crystal  case  theory  remark  E − E<sub>bulk</sub>(rutile, P42/mnm) [meV per cation]  E<sub>bulk</sub>(parent crystal) − E<sub>bulk</sub>(rutile, P42/mnm) [meV per cation]
free-standing (110)-oriented anatase TiO<sub>2</sub> film (I41/amd, 12 cation layers thick)  before adsorption  one-shot HSE06 on r2SCAN+rVV10 orbitals and geometries  not checked against measurements; these methods wrongly put other TiO2 phases below rutile  231.4  -90.5